Simulation summary

C/AlN(101̄0) (single adatom, bare surface) by transition-state theory on PBEsol with r²SCAN+rVV10's prefactor (remark: the same calculation in r2SCAN+rVV10 missed its lab check on barriers) → rate per path of hopping in the second easiest direction (25 °C) 1.9e-27 s⁻¹, rate per path of hopping in the second easiest direction (100 °C) 1.8e-19 s⁻¹, rate per path of hopping in the second easiest direction (250 °C) 2.5e-10 s⁻¹, rate per path of hopping in the second easiest direction (400 °C) 2.9e-05 s⁻¹
gas-phase dissociation GaCl2(NEt2) → GaCl2 + NEt2 by B2GP-PLYP-D3(BJ)//ωB97X-D3(BJ) (remark: not checked against measurements) → bond dissociation energy at 0 K 3.24 eV
reaction RhCp(CO)2* → Rh(cyclo[CCHCHCHCH])(CO)2* + H* on Rh(111) precovered with 10.2 O per nm², periodic surface cell of 1.57 square nanometres by optB88-vdW//rev-vdW-DF2 (remark: the same calculation in rev-vdW-DF2 missed its lab check on clean surfaces' barriers) → activation barrier from the adsorbed reactant 1.81 eV, energy of the transition state relative to the gas-phase reactant -0.52 eV, energy of the transition state less that on the clean surface, both relative to the gas 1.91 eV
near-interfacial V_O in an amorphous Al₂O₃/In₃GaZn₂O₈ bilayer, both layers amorphous, 0.4 Å into the amorphous In3GaZn2O8 from interface 1, total charge 0, reaction: the O vacancy + H2 → 2 H on its cations by HISS (remark: one path at one site in one model; not checked against measurements) → forward barrier 0.97 eV, reverse barrier 1.66 eV, reaction energy (final less initial state) -0.69 eV
TaN in Fm-3m, randomly placed Cl atoms on N sites, 5.8 per 100 lattice sites, or 12% of the N sites by DFT (PBEsol) (remark: the perfect host distorts too; the lattice partly rebuilt itself on relaxing; a cell changed shape, which a film might not allow) → density 14.2 g/cm³, volume change from the perfect crystal with as many sites (uncertain by 0.5 points or more) 10.2 %
gas-phase reaction In(dmae)3 → In(dmae)2 + dmae, dmae: 2-dimethylaminoethoxo by PBE0-D3(BJ) (remark: not checked against measurements) → bond dissociation enthalpy at 298 K 312.8 kJ/mol, reaction entropy at 298 K and 1 bar 225 J/(mol K)
polar orthorhombic Hf₀.₅Zr₀.₅O₂ (space group 29) with cation-site Gd at 6.25% and compensating O vacancies on 1.56% of the O sublattice, coherent with the (001) plane of the polar phase at +3% biaxial strain, in its own most stable orientation, one SQS supercell (Hf₁₅Zr₁₅Gd₂O₆₃) by r²SCAN+rVV10 (remark: not checked against measurements) → shortest edge of the pseudocubic cell 4.970 Å, middle edge of the pseudocubic cell 5.210 Å, longest edge of the pseudocubic cell 5.427 Å
clean Cu(111), ordered monolayer of the phosphonic acid C12H11O3P (R-PO(OH)2 → RPO3H* + ½ H2, R = biphenyl-4-yl), 5.21 × 10¹⁴ molecules/cm², 2 per cell by rev-vdW-DF2 → mean number of bonds to the surface 2 per molecule, mean bond length from the molecule's O to the surface's Cu 2.01 Å
clean Mo(110), Mo(C6H6)2 adsorbed on a full inhibitor layer of (dimethylamino)trimethylsilane (bound by SiMe3(NMe2) → SiC5H14N* + ½ H2; 2.0 per nm²), 1.54 nm² periodic slab model by r²SCAN+rVV10 (remark: not checked against measurements; a structure isn't fully relaxed) → molecular adsorption energy (negative if bound) -0.65 eV
single In atom on unsupported 1H-phase MoTe₂ monolayer with one Mo atom removed, relaxed adsorption geometry by r²SCAN+rVV10 → Bader charge of In 0.53 e, Hirshfeld moment of In 0.03 μB, net spin moment 3 μB, shortest In-Te distance 3.11 Å
gaseous RhCl(CO)⁺, cation of: carbonylchlororhodium by ωB97M-V//ωB97X-D3(BJ) → ground-state spin multiplicity 2
AB-type thermal ALD process (A = [RhCl(CO)₂]2, B = Si₃H₈) for RhSi on Si-terminated RhSi(011) in the MnP structure (lattice constants b < a < c), doses: 10 Pa for 2 s then 100 Pa for 10 s, with 5 s purges by a mean-field microkinetic model on r²SCAN+rVV10//rev-vdW-DF2 (worse than guessing on published processes) (remark: this model missed its lab check; growth from the precursor alone may be false; the model has no sink for the precursor's carbon, so any that stays limits growth; some by-products' volatility is assumed; saturation is unsure, as dense layers rebuild the surface; no growth of RhSi, with solid SiC favoured; that may be false, as this functional puts deposition too far uphill) → net Rh growth per cycle (100 °C) 0.00 atoms/nm², net Si growth per cycle (100 °C) 0.00 atoms/nm²
GaAs in F-43m, coherent twin boundary on (111), a rotation twin, under 2% compressive biaxial strain in the plane by r2SCAN meta-GGA → expansion normal to the fault 0.01 Å, step in an electron's potential energy across the fault (going towards the cation face) -0.007 eV
regular Si-O bond near the a-La₂O₃/a-SiO₂ interface, 2.7 Å into the amorphous SiO2 from interface 1, total charge 0, reaction: Si-O + H2 → Si-H + H-O by RPBE + transition-state theory with a kT/h prefactor (remark: one path at one site in one model; may include a change elsewhere in the stack; not checked against measurements) → log10 of the zero-point-corrected forward rate per second (at 125 °C) -9.2, log10 of the zero-point-corrected forward rate per second (at 400 °C) 0.1, log10 of the zero-point-corrected reverse rate per second (at 125 °C) -7.0, log10 of the zero-point-corrected reverse rate per second (at 400 °C) 1.4
CrB-type NbB in Cmcm by r²SCAN + Boltzmann transport (remark: this method missed its lab check) → phonon-limited resistivity at 373 K (along a) 17.1 μΩ cm, phonon-limited resistivity at 373 K (along b) 12.0 μΩ cm, phonon-limited resistivity at 373 K (along c) 11.2 μΩ cm, phonon-limited resistivity at 373 K (averaged over directions) 13.0 μΩ cm
B2H6 adsorbed on bare Ta(110), coverage 0.81 per nm², reacted: split into 2 × BH2 (on Ta) and 2 × H (on Ta), 4 B-H bonds opened by rev-vdW-DF2 (remark: the same calculation in r2SCAN+rVV10 missed its lab check) → reactive adsorption energy from the gas (negative if exothermic) -4.52 eV
the gas-phase dissociation GaMe2(CF3) → GaMe(CF3) + CH3 by PBE0-D3(BJ)//ωB97X-D3(BJ) (remark: not checked against measurements) → bond dissociation energy at 0 K 3.17 eV
diffusion of the Sc vacancy along the coincidence interface of Al3Sc(111) with two sheets of graphene, near-coincidence match of 3:16 surface cells, in-plane rotation 30°, misfit accommodated by straining graphene 1.8% and 1.8% by rev-vdW-DF2 (remark: the same calculation in r2SCAN missed its lab check; an idealized interface) → segregation energy from the same defect in bulk Al3Sc (negative if bound) 0.02 eV
Al(CH₃)₂ adsorbed on IrAl(110) exposing both Al and Ir atoms by rev-vdW-DF2 → shortest bond from adsorbate Al to surface Ir 2.39 Å, shortest bond from adsorbate Al to surface Al 2.94 Å, shortest bond from adsorbate C to surface Ir 2.23 Å, longest Al-C bond length within the adsorbate 2.49 Å, C-H bond length within the adsorbate 1.10 Å
amorphous In-Ga-Zn-O (In:Ga:Zn = 1:3:2), Ga atom (neighbours O at 1.85, 1.86, 1.88 and 1.90 Å; nearest metal Zn at 2.83 Å; 4.6 Å from the defect) at an O vacancy (charge +1; the missing O was bonded to 1 In and 2 Ga; nearest metals In at 2.1 Å, Ga at 2.1 Å, Ga at 2.8 Å, Ga at 3.2 Å and Ga at 3.3 Å) by LAK on r²SCAN geometries (remark: a learned potential made the glass; it may ionize in a larger cell; this form is never the stable one in HSE06) → net s spin on the atom (in its PAW sphere) 0.008 electrons, net p spin on the atom (in its PAW sphere) 0.006 electrons, net d spin on the atom (in its PAW sphere) 0.002 electrons
Si₃H₈(a) → SiH₃SiHSiH₃(a) + H(a) on the Si-terminated (110) face of Mo₃Si by harmonic transition-state theory on rev-vdW-DF2 (remark: this method missed its lab check on barriers; an adsorbate has partly split; it probably has a faster way to split) → log10 of the backward rate constant in s⁻¹ (300 °C, per site at unit coverages) 7.9
peroxide-type STH defect (q = +2) in a-InGaZnO₄ (3 K/ps quench), residing within a few Å of an O atom with states at the top of the valence band, original first shell: 1 Zn at 1.86 Å, 2 In at 2.03 and 2.10 Å by r2SCAN meta-GGA (remark: a learned potential made the glass; not checked against measurements, and a related check on crystals missed; one site in one model) → transition level below conduction band (+2/0) 1.24 eV, transition level above valence band (+2/0) 0.20 eV
zinc-blende InAs in F-43m, Mg on In's site, charge -1, no free-carrier scattering, 1e20 defects/cm³ by PBEsol (partly with r²SCAN force constants) + T-matrix and Boltzmann transport (remark: the same calculation in r2SCAN missed its lab check on dopants that give free carriers; the defect's scattering is probably a little low; the change in the bonds probably reaches beyond the atoms calculated; the host's gap nearly or wholly closes in this functional) → lattice thermal conductivity at 200 K 21.9 W/(m K), lattice thermal conductivity at 400 K 10.9 W/(m K), lattice thermal conductivity at 600 K 7.00 W/(m K)
GaN, nearest-neighbor Fe_Ga–Hᵢ pair, charge state +1, C_3v symmetry by r2SCAN meta-GGA → bond length H-N (at the defect) 1.017 Å, net spin moment 5 μB
aqueous cleavage of the Si-O bond of Si(OH)2(O⁻)-OSiH3 (a cluster model of SiO2 in an alkali) by F⁻, explicit solvation by 3 further H2O, 1 mol dm⁻³ etchant, by an associative mechanism by LC-ωPBE-D3(BJ)/SMD//B3LYP-D4 (remark: this method missed its lab check; continuum solvation is poor at so high a charge) → Gibbs energy of the reactant complex relative to the separated reactants (25 °C) 18.6 kJ/mol, Gibbs energy of the first transition state relative to the separated reactants (Si-F forms, 25 °C) 62.7 kJ/mol, Gibbs energy of the intermediate relative to the separated reactants (adduct, 25 °C) 52.5 kJ/mol, Gibbs energy of the second transition state relative to the separated reactants (Si-O breaks, 25 °C) 63.7 kJ/mol, Gibbs energy of the product complex relative to the separated reactants (25 °C) 33.9 kJ/mol
SiOCH, modeled as methylated amorphous SiO₂ with 2.8 Si-CH₃ and 1.4 OH per nm², reaction C2F3O2* + H2 → CF3COOH + H* at a full inhibitor layer of CF3COOH (bound by CF3COOH + OH* → C2O2F3* + H2O; 0.7 per nm²), 1.45 nm² periodic slab model by r²SCAN+rVV10 (remark: one patch of a glass that a learned potential made; the slab may have a lower form) → length of the new H-Si bond in the product 1.47 Å
gas-phase reaction Hf(NHiPr)(NMe2)3 → HfH(NMe2)3 + HN=CMe2 by transition-state theory on r²SCAN-D4//PBE0-D3(BJ) (remark: not checked against measurements; the saddle lies below the separated products) → log10 of the high-pressure rate constant in s⁻¹ (200 °C) -3.5, log10 of the high-pressure rate constant in s⁻¹ (300 °C) -0.7, log10 of the high-pressure rate constant in s⁻¹ (400 °C) 1.4
glassy Si₄O₅N₂, one N2 molecule, at one cell's bottleneck, in a ring of 6 Si, 3 N and 3 O atoms, centred 2.06 Å from the nearest atom of the undisturbed glass, closest contact N to N 2.38 Å by r²SCAN+rVV10 (remark: a learned potential made the glass) → length of the hop over the barrier 6.8 Å, largest net move of an atom of the glass in the hop over the barrier 0.2 Å, barrier of that single hop from its shallower side (at coarser settings) 2.14 eV, barrier of that single hop from its deeper side (at coarser settings) 2.76 eV
amorphous In-Ga-Zn-O (In:Ga:Zn = 1:1:4), O atom (bonded to 1 In, 1 Ga and 2 Zn; 2.66 Å from the defect) at interstitial H (charge -1; as H on metal; nearest metals Zn at 1.7 Å, In at 2.0 Å, Zn at 2.4 Å, Zn at 3.1 Å and Ga at 3.3 Å) by HSE06 on r²SCAN geometries (remark: such values missed their lab check; a learned potential made the glass; usually not the lowest form at this charge) → quadrupole coupling C_Q of ¹⁷O -4.01 MHz
Zr in P6₃/mmc, Li_Zr at the (0001) I2 stacking fault by r2SCAN meta-GGA (remark: not checked against measurements) → segregation energy (on the site nearest the fault plane, negative if bound) 0.018 eV, segregation energy (on the lowest site near the fault, negative if bound) -0.094 eV
splitting of adsorbed H₂ into 2 adsorbed hydrogen atoms on the ruthenium (0001) surface bearing 1.9 acetylacetonate groups per square nanometer, 1.59 nm² cell, acac: acetylacetonate by harmonic transition-state theory on rev-vdW-DF2 (remark: this method missed its lab check on clean surfaces' barriers; an adsorbed state may be short-lived) → log10 of the forward rate constant in s⁻¹ (200 °C) 12.3, log10 of the forward rate constant in s⁻¹ (300 °C) 12.5, log10 of the forward rate constant in s⁻¹ (400 °C) 12.7
wurtzite AlN co-doped with Ca (16.7% of cation sites) and Hf (16.7% of cation sites), (0001) film, -3% epitaxial strain, one Al₃₂Ca₈Hf₈N₄₈ SQS supercell by DFT-LDA (remark: the same calculation in HSE06 missed its lab check) → computed band gap (counting any defect levels) 1.8 eV